{"compound": "MnCu2Al Heusler alloy (110) surface", "space_group": "#225", "system": "4.1 Å film", "method": "r2SCAN", "D(E) averaged from about 0.2 eV below to about 0.2 eV above EF [states/eV per atom]": 0.490, "largest single-site spin moment (m_max) [μB]": 4.292}
{"compound": "Fe2Pt2PdNi2 (100) surface", "space_group": "#12", "system": "8.1 Å film", "method": "PBEsol", "D(E) averaged from about 0.2 eV below to about 0.2 eV above EF [states/eV per atom]": 0.961, "electron spin polarization in an energy window around EF [%]": -57.66, "largest single-site spin moment (m_max) [μB]": 3.066}
{"compound": "tricopper silicide (311) surface", "space_group": "#221", "system": "9.7 Å film", "method": "WC", "remark": "doubtful", "D(E) averaged from about 0.2 eV below to about 0.2 eV above EF [states/eV per atom]": 0.329}
{"compound": "Y5Au4Al", "space_group": "P4/mmm", "system": "(110) surface, 5.0 Å film", "method": "LDA", "remark": "doubtful", "D(E) averaged from about 0.2 eV below to about 0.2 eV above EF [states/eV per atom]": 1.055}
{"compound": "SrCu3Si2 (10-10) surface", "space_group": "#194", "system": "3.5 Å film", "method": "HSE06", "D(E) averaged from about 0.2 eV below to about 0.2 eV above EF [states/eV per atom]": 0.194}
{"compound": "HfZr4CN4", "space_group": "#44", "method": "HSE03", "D(E) averaged from about 0.2 eV below to about 0.2 eV above EF [states/eV per atom]": 0.284}
{"compound": "Sn3AsTe2 (001) surface", "space_group": "#12", "system": "19.7 Å film", "method": "r2SCAN", "D(E) averaged from about 0.2 eV below to about 0.2 eV above EF [states/eV per atom]": 0.389}
{"compound": "ScPtGaAl", "space_group": "Cmc21", "method": "r2SCAN", "D(E) averaged from about 0.2 eV below to about 0.2 eV above EF [states/eV per atom]": 0.356}
{"compound": "PtSeTe", "space_group": "P21/m", "system": "(010) surface, 9.8 Å film", "method": "r2SCAN", "D(E) averaged from about 0.2 eV below to about 0.2 eV above EF [states/eV per atom]": 0.357}
{"compound": "WCo3Al2 (101) surface", "space_group": "#123", "system": "7.9 Å film", "method": "PBEsol", "D(E) averaged from about 0.2 eV below to about 0.2 eV above EF [states/eV per atom]": 0.813}
{"compound": "LaSb", "space_group": "P4/mmm", "system": "(110) surface, 17.5 Å film", "method": "PBEsol", "remark": "doubtful", "D(E) averaged from about 0.2 eV below to about 0.2 eV above EF [states/eV per atom]": 0.478}
{"compound": "YAg2GaAl", "space_group": "P4/nmm", "system": "(100) surface, 6.2 Å film", "method": "PBEsol", "D(E) averaged from about 0.2 eV below to about 0.2 eV above EF [states/eV per atom]": 0.563}
{"compound": "CaRhSb2 (100) surface", "space_group": "#129", "system": "8.6 Å film", "method": "v2-sregTM", "remark": "doubtful", "D(E) averaged from about 0.2 eV below to about 0.2 eV above EF [states/eV per atom]": 0.293}
{"compound": "Zr6CuAs2", "space_group": "P-62m", "method": "LDA", "D(E) averaged from about 0.2 eV below to about 0.2 eV above EF [states/eV per atom]": 0.952}
{"compound": "PdCu3", "space_group": "P63/mmc", "system": "(10-10) surface, 9.0 Å film", "method": "r2SCAN", "D(E) averaged from about 0.2 eV below to about 0.2 eV above EF [states/eV per atom]": 0.273}
{"compound": "CrPd2Au6 (100) surface", "space_group": "#12", "system": "11.5 Å film", "method": "r2SCAN", "remark": "not the ground state", "D(E) averaged from about 0.2 eV below to about 0.2 eV above EF [states/eV per atom]": 0.419, "electron spin polarization in an energy window around EF [%]": 31.97, "largest single-site spin moment (m_max) [μB]": 3.774}
{"compound": "SrPt2ZnGe", "space_group": "#119", "method": "HSE06", "D(E) averaged from about 0.2 eV below to about 0.2 eV above EF [states/eV per atom]": 0.419}
{"compound": "Hf4ZnAlN2 (11-20) surface", "space_group": "#187", "system": "4.8 Å film", "method": "AM05", "D(E) averaged from about 0.2 eV below to about 0.2 eV above EF [states/eV per atom]": 0.665}
{"compound": "Sc3Pd2Ni (10-10) surface", "space_group": "#164", "system": "11.8 Å film", "method": "HSE06", "D(E) averaged from about 0.2 eV below to about 0.2 eV above EF [states/eV per atom]": 0.544}
{"compound": "Ti3Ir2Zn3 (10-10) surface", "space_group": "#189", "system": "12.0 Å film", "method": "HSE06", "D(E) averaged from about 0.2 eV below to about 0.2 eV above EF [states/eV per atom]": 0.478}
{"compound": "CeNi2Si2 (100) surface", "space_group": "#139", "system": "8.0 Å film", "method": "r2SCAN", "D(E) averaged from about 0.2 eV below to about 0.2 eV above EF [states/eV per atom]": 0.841, "electron spin polarization in an energy window around EF [%]": 15.03, "largest single-site spin moment (m_max) [μB]": 0.999}
{"compound": "Ca3NiIn3Ge2 (10-10) surface", "space_group": "#189", "system": "6.3 Å film", "method": "r²SCAN+rVV10", "D(E) averaged from about 0.2 eV below to about 0.2 eV above EF [states/eV per atom]": 0.829}
{"compound": "K2RuBr6", "space_group": "C2/m", "method": "vdW-DF", "D(E) averaged from about 0.2 eV below to about 0.2 eV above EF [states/eV per atom]": 0.668, "electron spin polarization in an energy window around EF [%]": -99.94, "largest single-site spin moment (m_max) [μB]": 1.345}
{"compound": "IrCoCuAl (110) surface", "space_group": "#216", "system": "6.2 Å film", "method": "HSE03", "D(E) averaged from about 0.2 eV below to about 0.2 eV above EF [states/eV per atom]": 0.318, "electron spin polarization in an energy window around EF [%]": -8.95, "largest single-site spin moment (m_max) [μB]": 1.933}